Computed values

* TiHfCN [P4mm], vanadium replacing Ti (next to 5 C and 1 N), substituted fraction x = 1/12: r2SCAN+SOC density of states within about 0.4 eV of the Fermi energy 0.292 states/eV per atom